Simulation summary

According to r2SCAN meta-GGA, a (121)-oriented surface of LuAP (AlLuO3) has a surface energy σ of 1.7 J/m2.

At the r2SCAN+rVV10 level, the (001) ZnHf2N surface (Cmcm) shows a surface energy σ of 2.0 J/m2.

According to r2SCAN+rVV10, the (110) cubic antiperovskite BiSr3N surface has a surface energy σ of 0.9 J/m2.

At the DFT-LDA level, the (101) Bi3In5 surface (I4/mcm) shows a surface energy σ of 0.5 J/m2.

At the r2SCAN meta-GGA level, the (110) InCo2Zr2 surface (P4/mbm) shows a surface energy σ of 1.9 J/m2.

At the r2SCAN meta-GGA level, the (010) ZnCd2Ba6 surface (Fmmm) shows a surface energy σ of 0.3 J/m2.

At the r2SCAN meta-GGA level, the (001) surface of CaHo2ZrN4 (I-4m2) shows a surface energy σ of 1.1 J/m2.

At the r2SCAN meta-GGA level, the (111) InNaP2Se6 surface (Fdd2) (remark: may be polar) shows a surface energy σ of 0.2 J/m2.